1. Cu1 Sb2 Si1 (space group No. 123), P = 2 GPa: PBEsol mean atomic volume 19 Å³/atom
2. ordered Ba0.8Ca0.2O (space group No. 139): PBE mean atomic volume 21 Å³/atom
3. Ge2 Mg3 N6 Si1 (space group No. 157), P31m ordering, 33% unlike pairs: PBE0 theoretical energy gap 2.5 eV
4. O4 Sc1 Ta1 (space group No. 119): LDA (remark: without LO-TO splitting) maximum zone-center phonon frequency (no LO-TO splitting) 688 cm-1